H2 adsorbed on Ru(0001) precovered with 2.5 (Cp) per nm², 1.59 nm² cell by r2SCAN+rVV10//rev-vdW-DF2 (remark: the same calculation in rev-vdW-DF2 missed its lab check on clean surfaces; an adsorbed state may be short-lived; it may split as it lands; the clean surface's cell may differ in width) → adsorption energy penalty vs. the clean surface (positive = weaker binding) 0.10 eV
CO2 adsorbed on Mo(110) already carrying 10.7 CO adsorbates per square nanometre, 1.12 nm² of surface per periodic cell by rev-vdW-DF2 (remark: this method missed its lab check on clean surfaces; it binds differently on the clean surface) → adsorption energy penalty vs. the clean surface (positive = weaker binding) 1.42 eV
Rh(cod)Cp adsorbed on Rh(111) precovered with 3.8 NH per nm², 1.57 nm² cell, cod: 1,5-cyclooctadiene by optB88-vdW//rev-vdW-DF2 (remark: the same calculation in rev-vdW-DF2 missed its lab check on clean surfaces; it binds differently on the clean surface) → adsorption energy penalty vs. the clean surface (positive = weaker binding) 0.31 eV
adsorbed oxygen atom on an iridium (111) surface already bearing 3.1 acetylacetonate groups per square nanometer, 1.61 nm² cell, acac: acetylacetonate by optB88-vdW//rev-vdW-DF2 (remark: the same calculation in rev-vdW-DF2 missed its lab check on clean surfaces; the layer rearranges into a lower form than its reference; the search may have missed a lower arrangement of the layer; the clean surface's cell may differ in width) → adsorption energy penalty vs. the clean surface (positive = weaker binding) 0.13 eV